Calculated properties

DD-PBE0 + transition-state theory with r²SCAN prefactors run on an O vacancy in amorphous In-Ga oxide (In:Ga = 1:1), mean over sites (remark: a learned potential made the glass; not checked against measurements) finished: log10 of the lowest-barrier hop's rate per second (charge +2, the vacancy moves, at 100 °C) = 2.9, log10 of the lowest-barrier hop's rate per second (charge +2, the vacancy moves, at 250 °C) = 5.9, log10 of the lowest-barrier hop's rate per second (charge +2, the vacancy moves, at 400 °C) = 7.5
r²SCAN + transition-state theory run on two-H O-vacancy complex in a-InGaZnO₄ cooled at 270×10¹² K s⁻¹, mean across sites (remark: a learned potential made the glass; not checked against measurements) finished: log10 of the lowest-barrier hop's rate per second (charge 0, H moves among the metals, at 100 °C) = 0.9, log10 of the lowest-barrier hop's rate per second (charge 0, H moves among the metals, at 250 °C) = 4.3, log10 of the lowest-barrier hop's rate per second (charge 0, H moves among the metals, at 400 °C) = 6.2